We ran HISS on Os substituting for Hf in monoclinic hafnia (net spin 2 μB at charge +2 and 3 μB at charge +1) and found that its ΔQ (+2/+1) is 4.79 amu^½ Å and its maximum atomic displacement between charge states +2 and +1 is 0.48 Å.